[DFT-HSE06] ordered PbZr0.5Ti0.5O3 in R3m, lithium-on-lead substitution, at the 3a Wyckoff position with 9 O nearest neighbours, average distance 2.77 Å (remark: this charge state isn't settled): shortest Li–O separation, defect charge +3 = 1.98 Å, magnitude of the Li displacement from its lattice site for defect charge +3 = 0.47 Å, shortest Li–O separation, defect charge -1 = 1.94 Å, magnitude of the Li displacement from its lattice site for defect charge -1 = 0.70 Å
[ωB97M(2) with measured sublimation enthalpies] reaction 1/3 [CuCl]3(g) + 1/2 HCHO(g) → Cu(s) + 1/2 CO(g) + HCl(g) (remark: the same calculation in ωB97M-V missed its lab check): reaction enthalpy ΔH at T = 298 K = 0.11 eV
[DFT-HSE06] indium phosphide, sulfur-on-phosphorus substitution paired with the indium vacancy, ground-state structure at each charge state q (remark: the spin is unsure): formation energy relative to the unstrained crystal at -1.5% hydrostatic volume strain, defect charge 0 = -52 meV, formation energy relative to the unstrained crystal at +1.5% hydrostatic volume strain, defect charge 0 = 25 meV, strain-induced change in formation energy of the defect in charge state 0, most favourable orientation, (001) biaxial strain of +2% = -19 meV, change in defect formation energy at -1% strain under uniaxial stress along [110] for charge state 0, most favorable orientation = -38 meV, change in defect formation energy at +1% strain under uniaxial stress along [110] for charge state 0, most favorable orientation = -16 meV
[DFT-r2SCAN] amorphous In-Ga-Zn oxide (In:Ga:Zn = 2:1:3), In atom (bonded to 5 O; 3.50 Å from the defect) at interstitial H (charge -1; as H on metal; nearest metals In at 1.8 Å, Zn at 2.4 Å, Zn at 2.5 Å, In at 2.8 Å and Zn at 3.0 Å) (remark: such values missed their lab check, which had only other elements; a learned potential made the glass; usually not the lowest form at this charge): quadrupole coupling constant C_Q of ¹¹⁵In = -155 MHz, electric field gradient asymmetry parameter = 0.73
[DFT-HSE06] gallium phosphide, hafnium-on-gallium substitution, charge -1, spin 1, about C3v symmetry, nucleus: P with 4 Ga at 2.35 to 2.36 Å, 5.98 Å from the atom with the most spin, mean of 6 alike (remark: the isotropic part lacks core polarization): smallest-magnitude principal value of the ³¹P hyperfine tensor = 11.9 MHz, intermediate-magnitude principal value of the ³¹P hyperfine tensor = 12.5 MHz, ³¹P A-tensor principal component of greatest magnitude = 14.6 MHz
[DFT-r2SCAN] a regular C-O bond near the interface of SiO2 on 4H-SiC(1-100), 0.4 Å into the amorphous SiO2 from interface 1, total charge 0, reaction: C-O + H2O → C-OH + H-O (remark: one path at one site in one model; may include a change elsewhere in the stack; the reactants have a lower arrangement; the products have a lower arrangement; not checked against measurements): energy of reaction (final minus initial state) = 0.52 eV
[DFT (LDA)] bilayer In2Te3 in the α-In2Se3 structure, fourfold sides facing inward, on the sliding path from AcBbA BcCaB to AcBbA CaAbC stacking, stacking order: bottom → top, anions: uppercase (remark: not checked against measurements; a layer's own planes slip at some shifts, so it may keep its form only by symmetry; a change to the β form may be easier than sliding): sliding barrier ΔE = 29.08 meV per unit cell, lateral sliding barrier divided by the in-plane cell area = 1.847 meV Å⁻²
[DFT-r2SCAN] amorphous InGaZnO4, O atom (bonded to 2 In and 2 Ga; 2.86 Å from the defect) (the lower in shift of 2 such) at an O vacancy with one H 3.5 Å away (charge -1; as H on metal; the missing O was bonded to 3 In and 1 Zn; the metals nearest to the vacant site are Zn at 1.5 Å, Zn at 1.7 Å, Zn at 1.8 Å, Zn at 2.4 Å and Zn at 3.2 Å) (remark: not checked against measurements; a learned potential made the glass; metals trap two of the electrons, and in HSE06 such forms are almost never as stable as charge +1; includes a lasting rearrangement of the glass; without the cell's charged background, about 0.2 eV higher per unit of positive charge; with the core hole its sign may differ): initial-state oxygen 1s core-electron binding energy minus its mean value in the film without defects = -0.08 eV, O 1s binding energy shift in the initial-state approximation, relative to the same atom without the defect = -0.06 eV